Task: estimate the LDA result for PtAl3 (space group Pnma) (remark: doubtful).
Answer: electronic density of states near the Fermi level (within about 0.4 eV) 0.243 states/eV per atom

Task: estimate the PBEsol result for the (110) face of Zn3Ca2Ge (space group Pmc2_1) (3.8-Å-thick slab).
Answer: electronic density of states near the Fermi level (within about 0.2 eV) 0.935 states/eV per atom

Q: What does LDA give for 2H-barium nickelate?
A: The theoretical largest spacing between adjacent energy levels near the Fermi level is 0.964 eV and the theoretical E_gap (HOMO-LUMO) is 0.964 eV.

Q: What does PBEsol give for a Sn substitutional on Ge (SnGe) in Ni3CoGeSi3 (space group R3) (sublattice concentration 1/4)?
A: The substitution energy is 1.01 eV.

Q: What does MACE-MPA-0 (machine-learned potential) give for SnAl2Ag21 (space group Immm)?
A: The VRH shear modulus G is 22.64 GPa, the Hill Young's modulus EH is 61.92 GPa, the Γ-point frequency of the computational cell's topmost phonon branch is 167.8 cm-1, the mixing energy relative to Ag7Al and Ag7Sn in the Fm-3m structure is -3.198 meV per atom, the Poisson's ratio νH in the Hill approximation is 0.368 and the polycrystalline longitudinal sound velocity is 3.398 km/s.

Task: estimate the MACE-MPA-0 (machine-learned potential) result for PZT 75/25 (space group Cm).
Answer: VRH shear modulus G 39.63 GPa, Hill Young's modulus EH 106.1 GPa and Poisson's ratio νH in the Hill approximation 0.339

Task: estimate the r²SCAN-L result for Ga2AgPd8 (space group C2/m) (remark: doubtful: it includes the strain energy of another functional's geometry).
Answer: formation energy per atom -0.34 eV/atom

Q: What does vdW-DF-C09 give for a 2D form of TiZr2HfTe8 (space group P2/m) (2-layer-thick film) (remark: doubtful)?
A: The workfunction is 4.92 eV.

Q: What does r²SCAN+D3(BJ)+SOC give for the (11-20) surface of BaCa2Br6 (space group P-31m) (11.0 Å film) (remark: doubtful: it includes the strain energy of another functional's geometry)?
A: The surface energy σ is 0.34 J/m2.

Q: What does HSE06 give for the (110) face of Ga2InSb3 (space group Cmc2_1) (8.6-Å-thick slab)?
A: The mean distance to the closest neighbouring atom is 2.655 Å, the slab thickness between the outermost nuclei is 8.150 Å and the shortest nearest-neighbor distance is 2.589 Å.

Q: What does r2SCAN give for a Re substitutional on W (ReW) (6-fold site) in W2Hf (space group P6_3/mmc) (sublattice concentration 1/24)?
A: The a is 5.388 Å, the cell length c is 8.668 Å, the average nearest-neighbor distance at the 6-coordinate dopant site is 2.671 Å and the ΔV/V (per-atom volumes) is -0.233 %.

Q: What does r2SCAN give for the (100) face of melilite-type Y2Be2SiO7 (10.9-Å-thick slab)?
A: The ionisation energy is 6.00 eV.

Q: What does r2SCAN give for an I substitutional on Te (ITe) (next to 3 Ti) in a sheet of ordered Zr0.25Ti0.75Te2 (sublattice concentration 1/24)?
A: The a is 7.708 Å, the out-of-plane distance between the outermost atoms is 3.481 Å, the average nearest-neighbor distance at the 3-coordinate dopant site is 2.915 Å and the change in the in-plane area per atom is 0.143 %.

Q: What does LDA give for BiInMnZr6 (space group P-6)?
A: The electronic density of states near the Fermi level (within about 0.4 eV) is 1.062 states/eV per atom.

Q: What does LDA give for FeRhAs2 (space group Pmn21)?
A: The theoretical band gap is 0.00 eV.

Task: estimate the optB88-vdW result for Pt substituting for Pd in LaYPd2 (space group P4/mmm) (1 in 16).
Answer: electronic density of states near the Fermi level (within about 0.4 eV) 0.821 states/eV per atom

Q: What does r2SCAN give for ZnHf4N2S (space group P-6m2)?
A: The a is 3.270 Å and the cell length c is 12.84 Å.

Task: estimate the rVV10 result for a 2D form of PtSSe (space group P-3m1) (2-layer-thick film) (remark: doubtful).
Answer: ionisation energy 6.06 eV

Task: estimate the HSE06 result for the (001) surface of LaZrCu (space group Cmcm) (12.3 Å film).
Answer: workfunction 3.42 eV

Q: What does HSE06 give for the (100) surface of MoCr4 (space group I4/m) (12.9 Å film)?
A: The theoretical band gap is 0.00 eV.

Q: What does r²SCAN+D3(BJ)-ATM give for a Cd substitutional on vanadium (Cd_V) in m-lanthanum vanadate (sublattice concentration 1/4)?
A: The total magnetic moment per cell is 3 μ_B and the maximum site-projected spin moment is 1.015 μ_B.

Task: estimate the PBEsol result for a W substitutional on Ta (WTa) (site 2 of 4) in MoTa7 (space group P2/m) (sublattice concentration 1/28).
Answer: electronic density of states near the Fermi level (within about 0.4 eV) 1.170 states/eV per atom

Task: estimate the HSE06 result for the (10-10) face of cerium bromide (space group P6_3/m) (13.8-Å-thick slab).
Answer: maximum site-projected spin moment 0.991 μ_B

Q: What does AM05 give for a P substitutional on O (PO) in α-cristobalite germanium dioxide (space group P4_12_12) (sublattice concentration 1/16)?
A: The total magnetic moment per cell is 1 μ_B and the maximum site-projected spin moment is 0.386 μ_B.